{"compound": "amorphous mixed oxide of indium, gallium and zinc in the atomic proportions 2:3:1", "system": "O atom (neighbours Ga at 1.82 Å (which has 4 O), Ga at 1.86 Å (4 O), In at 2.19 Å (5 O); 3.24 Å from the defect) at an O vacancy holding one H (charge -1; as H on metal; the missing O was bonded to 1 In, 1 Ga and 2 Zn; nearest metals Zn at 1.8 Å, Zn at 1.9 Å, Ga at 2.1 Å, In at 2.4 Å and In at 3.4 Å)", "method": "LAK on r²SCAN geometries", "remark": "such values missed their lab check; a learned potential made the glass; metals trap two of the electrons, and in HSE06 such forms are almost never as stable as charge +1", "C_Q(¹⁷O) [MHz]": 4.29, "quadrupolar asymmetry parameter ηQ": 0.65}
{"compound": "amorphous mixed oxide of indium, gallium and zinc in the atomic proportions 1:3:6", "system": "O atom (neighbours Ga at 1.82 Å (which has 4 O), Ga at 1.90 Å (3 O), Zn at 1.97 Å (4 O); 2.62 Å from the defect) at an O vacancy holding one H (charge +1; as H on metal; the missing O was bonded to 1 Ga and 2 Zn; nearest metals Zn at 1.8 Å, Ga at 1.8 Å, Ga at 2.8 Å, Zn at 2.9 Å and Zn at 3.4 Å)", "method": "LAK on r²SCAN geometries", "remark": "such values missed their lab check; a learned potential made the glass", "C_Q(¹⁷O) [MHz]": 4.24, "quadrupolar asymmetry parameter ηQ": 0.11}
{"compound": "amorphous Ga-Zn-O with Ga:Zn = 5:1", "system": "O atom (bonded to 3 Ga at 1.84 to 2.10 Å), pristine structure from quench run 7", "method": "LAK on r²SCAN geometries", "remark": "such values missed their lab check; a learned potential made the glass", "C_Q(¹⁷O) [MHz]": 6.13}
{"compound": "amorphous In-Ga-O with In:Ga = 2:1", "system": "O atom (bonded to 2 In and 1 Ga at 1.87 to 2.10 Å) (the higher in coupling of 2 such), pristine structure from quench run 6", "method": "LAK on r²SCAN geometries", "remark": "such values missed their lab check; a learned potential made the glass", "C_Q(¹⁷O) [MHz]": 4.22}
{"compound": "amorphous In-Ga-Zn oxide (In:Ga:Zn = 2:1:3)", "system": "O atom (bonded to 1 In and 2 Ga; 3.97 Å from the defect) at interstitial H (charge -1; as a hydroxyl; nearest metals Zn at 2.3 Å, Zn at 2.3 Å, Zn at 2.5 Å, Zn at 2.6 Å and Zn at 2.8 Å)", "method": "DFT (r2SCAN)", "remark": "such values missed their lab check; a learned potential made the glass; metals trap two of the electrons, and in HSE06 such forms are almost never as stable as charge +1; includes a lasting rearrangement of the glass", "C_Q(¹⁷O) [MHz]": 4.33, "quadrupolar asymmetry parameter ηQ": 0.22}
{"compound": "amorphous In-Ga-O with In:Ga = 1:2", "system": "O atom (bonded to 3 In and 1 Ga; 2.95 Å from the defect) at an O vacancy holding one H (charge +1; as H on metal; the missing O was bonded to 1 In and 2 Ga; nearest metals Ga at 1.9 Å, In at 2.3 Å, Ga at 2.5 Å, Ga at 2.8 Å and Ga at 3.5 Å)", "method": "LAK on r²SCAN geometries", "remark": "such values missed their lab check; a learned potential made the glass", "C_Q(¹⁷O) [MHz]": -1.45}
{"compound": "amorphous mixed oxide of indium, gallium and zinc in the atomic proportions 3:2:1", "system": "O atom (bonded to 3 In and 1 Zn; to 4 In and 1 Zn without the defect; 3.22 Å from the defect) at an O vacancy holding two H (charge 0; as two H on metals; the missing O was bonded to 2 In, 1 Ga and 1 Zn; nearest metals Zn at 1.7 Å, Ga at 2.0 Å, In at 2.8 Å, In at 2.8 Å and In at 3.2 Å)", "method": "DFT (r2SCAN)", "remark": "such values missed their lab check; a learned potential made the glass; includes a lasting rearrangement of the glass", "C_Q(¹⁷O) [MHz]": -2.22, "quadrupolar asymmetry parameter ηQ": 0.14}
{"compound": "amorphous mixed oxide of indium, gallium and zinc in the atomic proportions 2:1:2", "system": "O atom (bonded to 1 In and 2 Zn; 3.40 Å from the defect) at an O vacancy (charge +2; the missing O was bonded to 2 In and 1 Ga; nearest metals Ga at 2.0 Å, In at 2.2 Å, In at 2.5 Å, Ga at 3.3 Å and Zn at 3.6 Å)", "method": "HSE06 on r²SCAN geometries", "remark": "such values missed their lab check; a learned potential made the glass; includes a lasting rearrangement of the glass; the sign means little, as η is near 1", "C_Q(¹⁷O) [MHz]": -1.55}
{"compound": "amorphous In-Ga-Zn oxide (In:Ga:Zn = 1:2:1)", "system": "O atom (bonded to 2 Ga and 2 Zn; 3.13 Å from the defect) at interstitial H (charge -1; as a hydroxyl; nearest metals Zn at 2.3 Å, Zn at 2.4 Å, Zn at 2.6 Å, Ga at 2.8 Å and Ga at 3.5 Å)", "method": "DFT (r2SCAN)", "remark": "such values missed their lab check; a learned potential made the glass; metals trap two of the electrons, and in HSE06 such forms are almost never as stable as charge +1; includes a lasting rearrangement of the glass", "C_Q(¹⁷O) [MHz]": -3.78, "quadrupolar asymmetry parameter ηQ": 0.79}
{"compound": "amorphous In-Ga oxide (In:Ga = 1:5)", "system": "O atom (bonded to 1 In and 2 Ga; 2.92 Å from the defect) at an O vacancy holding one H (charge -1; as H on metal; the missing O was bonded to 4 Ga; nearest metals Ga at 1.4 Å, Ga at 1.8 Å, Ga at 2.3 Å, Ga at 2.5 Å and Ga at 3.3 Å)", "method": "LAK on r²SCAN geometries", "remark": "such values missed their lab check; a learned potential made the glass; it may ionize in a larger cell; metals trap two of the electrons, and in HSE06 such forms are almost never as stable as charge +1", "C_Q(¹⁷O) [MHz]": 5.40}
{"compound": "amorphous In-Zn-O with In:Zn = 1:2", "system": "O atom (bonded to 2 In and 2 Zn; 3.74 Å from the defect) at an O vacancy holding two H (charge +2; as one H on metal and a hydroxyl; the missing O was bonded to 2 In and 1 Zn; nearest metals Zn at 1.9 Å, In at 2.0 Å, In at 2.0 Å, In at 3.2 Å and Zn at 3.9 Å)", "method": "HSE06 on r²SCAN geometries", "remark": "such values missed their lab check; a learned potential made the glass", "C_Q(¹⁷O) [MHz]": -2.44}
{"compound": "amorphous Ga-Zn-O with Ga:Zn = 1:5", "system": "O atom (bonded to 1 Ga and 3 Zn; 3.14 Å from the defect) at an O vacancy holding two H (charge +2; as one H on metal and a hydroxyl; the missing O was bonded to 4 Zn; nearest metals Zn at 1.9 Å, Zn at 1.9 Å, Zn at 2.3 Å, Zn at 2.9 Å and Zn at 3.1 Å)", "method": "HSE06 on r²SCAN geometries", "remark": "such values missed their lab check; a learned potential made the glass", "C_Q(¹⁷O) [MHz]": -3.54}
{"compound": "amorphous In-Ga-Zn oxide (In:Ga:Zn = 10:1:1)", "system": "O atom (bonded to 4 In; 3.84 Å from the defect) at an O vacancy (charge +2; the missing O was bonded to 4 In; nearest metals In at 2.0 Å, In at 2.2 Å, In at 2.3 Å, In at 2.3 Å and Ga at 3.4 Å)", "method": "HSE06 on r²SCAN geometries", "remark": "such values missed their lab check; a learned potential made the glass", "C_Q(¹⁷O) [MHz]": 3.31}
{"compound": "amorphous In-Ga-O with In:Ga = 1:1", "system": "O atom (bonded to 2 In and 2 Ga; 3.76 Å from the defect) at interstitial H (charge -1; as a hydroxyl; nearest metals Ga at 2.4 Å, In at 2.7 Å, In at 2.8 Å, Ga at 3.0 Å and Ga at 3.1 Å)", "method": "HSE06 on r²SCAN geometries", "remark": "such values missed their lab check; a learned potential made the glass; it may ionize in a larger cell; metals trap two of the electrons, and in HSE06 such forms are almost never as stable as charge +1", "C_Q(¹⁷O) [MHz]": 2.67}
{"compound": "InGaZnO₄ in a low-density amorphous state at 4.75 g/cm³", "system": "O atom (bonded to 1 In, 1 Ga and 1 Zn; 2.97 Å from the defect) at an O vacancy (charge +2; the missing O was bonded to 1 In, 1 Ga and 2 Zn; nearest metals Zn at 1.9 Å, Ga at 2.2 Å, In at 2.6 Å, Zn at 2.7 Å and Zn at 3.0 Å)", "method": "LAK on r²SCAN geometries", "remark": "such values missed their lab check; a learned potential made the glass; includes a lasting rearrangement of the glass", "C_Q(¹⁷O) [MHz]": 4.72}
{"compound": "a-In₂O₃", "system": "O atom (bonded to 3 In; to 4 In without the defect; 3.65 Å from the defect) at an O vacancy holding two H (charge +2; as one H on metal and a hydroxyl; the missing O was bonded to 4 In; nearest metals In at 2.0 Å, In at 2.3 Å, In at 2.4 Å, In at 2.9 Å and In at 4.0 Å)", "method": "LAK on r²SCAN geometries", "remark": "such values missed their lab check; a learned potential made the glass; the sign means little, as η is near 1", "C_Q(¹⁷O) [MHz]": -4.23}
{"compound": "amorphous In-Zn-O with In:Zn = 2:1", "system": "O atom (bonded to 3 In and 1 Zn; 3.33 Å from the defect) at an O vacancy holding one H (charge +1; as H on metal; the missing O was bonded to 3 In; nearest metals In at 2.1 Å, In at 2.2 Å, In at 2.5 Å, Zn at 3.1 Å and Zn at 3.1 Å)", "method": "DFT (r2SCAN)", "remark": "such values missed their lab check; a learned potential made the glass", "C_Q(¹⁷O) [MHz]": 3.15, "quadrupolar asymmetry parameter ηQ": 0.74}
{"compound": "amorphous In-Zn-O with In:Zn = 1:5", "system": "O atom (bonded to 2 In and 2 Zn; 2.99 Å from the defect) at interstitial H (charge -1; as H on metal; nearest metals In at 1.8 Å, Zn at 2.7 Å, In at 2.8 Å, Zn at 2.9 Å and Zn at 2.9 Å)", "method": "DFT (r2SCAN)", "remark": "such values missed their lab check; a learned potential made the glass; usually not the lowest form at this charge; includes a lasting rearrangement of the glass", "C_Q(¹⁷O) [MHz]": 2.37, "quadrupolar asymmetry parameter ηQ": 0.42}
{"compound": "amorphous mixed oxide of indium, gallium and zinc in the atomic proportions 4:1:1", "system": "O atom (bonded to 4 In; 3.38 Å from the defect) at interstitial H (charge +1; as a hydroxyl; nearest metals In at 2.4 Å, In at 2.6 Å, In at 2.7 Å, Ga at 2.8 Å and Ga at 2.8 Å)", "method": "LAK on r²SCAN geometries", "remark": "such values missed their lab check; a learned potential made the glass; includes a lasting rearrangement of the glass", "C_Q(¹⁷O) [MHz]": -1.36}
{"compound": "amorphous Ga-Zn-O with Ga:Zn = 1:1", "system": "O atom (bonded to 3 Ga and 1 Zn; to 2 Ga and 1 Zn without the defect; 2.33 Å from the defect) at an O vacancy holding two H (charge +2; as one H on metal and a hydroxyl; the missing O was bonded to 2 Ga and 1 Zn; nearest metals Ga at 1.7 Å, Ga at 1.9 Å, Zn at 2.3 Å, Zn at 2.7 Å and Ga at 3.4 Å)", "method": "HSE06 on r²SCAN geometries", "remark": "such values missed their lab check; a learned potential made the glass", "C_Q(¹⁷O) [MHz]": -3.95}
{"compound": "amorphous mixed oxide of indium, gallium and zinc in the atomic proportions 1:4:1", "system": "O atom (bonded to 2 Ga and 1 Zn at 1.80 to 2.14 Å), pristine structure from quench run 6", "method": "LAK on r²SCAN geometries", "remark": "such values missed their lab check; a learned potential made the glass", "C_Q(¹⁷O) [MHz]": -4.50}
{"compound": "amorphous mixed oxide of indium, gallium and zinc in the atomic proportions 5:1:3", "system": "O atom (bonded to 4 In at 2.14 to 2.21 Å), pristine structure from quench run 5", "method": "LAK on r²SCAN geometries", "remark": "such values missed their lab check; a learned potential made the glass", "C_Q(¹⁷O) [MHz]": 2.35}
{"compound": "amorphous In-Zn oxide (In:Zn = 1:3)", "system": "O atom (bonded to 3 In and 1 Zn; 3.02 Å from the defect) at interstitial H (charge -1; as H on metal; nearest metals Zn at 1.7 Å, In at 1.9 Å, Zn at 2.2 Å, In at 2.5 Å and Zn at 2.9 Å)", "method": "HSE06 on r²SCAN geometries", "remark": "such values missed their lab check; a learned potential made the glass; usually not the lowest form at this charge", "C_Q(¹⁷O) [MHz]": 2.90}
{"compound": "amorphous In-Ga-Zn oxide (In:Ga:Zn = 3:1:1)", "system": "O atom (bonded to 2 In and 1 Ga; 3.55 Å from the defect) at an O vacancy (charge +2; the missing O was bonded to 2 In and 1 Ga; nearest metals Ga at 2.1 Å, In at 2.2 Å, In at 2.3 Å, In at 3.2 Å and Zn at 3.3 Å)", "method": "DFT (r2SCAN)", "remark": "such values missed their lab check; a learned potential made the glass; includes a lasting rearrangement of the glass", "C_Q(¹⁷O) [MHz]": 6.21, "quadrupolar asymmetry parameter ηQ": 0.63}